DFT results

A neutral Ca vacancy in CaCO3 (P-1) (30-atom cell) was studied in HLE17 (remark: doubtful: the moment doesn't fit the electron count, so bands are partly filled on this k-mesh), where its computed widest gap in the density of states around E_F equals 5.487 eV and its computed HOMO-LUMO gap equals 0.000 eV.